Computed values

r2SCAN+rVV10 gives the 4-cation-layer brookite TiO2(210) slab in vacuum (indexed with a = 9.2 Å, b = 5.4 Å, c = 5.1 Å, coverage of 4 H2O per 73 Å² on each surface) (remark: not checked against measurements) a surface stress σs parallel to the 5.12 Å side of the cell (+ tensile, − compressive) of 0.70 N/m, a surface stress σs perpendicular to the 5.12 Å cell vector (negative if compressive) of 0.74 N/m and a magnitude of the surface stress fxy (x along the 5.12 Å cell edge) of 0.04 N/m.